Calculated properties

Crystal  Space group  Functional  Remark  Enthalpy of mixing ΔH_mix from the I-42m end members InAl3Sb4 and InGa3Sb4 [meV/atom]
InAl2GaSb4  I-4  PBEsol+D3  doubtful: it includes the strain energy of another functional's geometry  2.623